DFT results

r²SCAN+U+rVV10 gives MgCoCl4·8H2O in No. 2 a mean spins with what they induce (Co) of 3 μB.

DFT-r2SCAN predicts that Sc2Co3Ru in No. 194 has a mean spins with what they induce (Co) of 1.4 μB.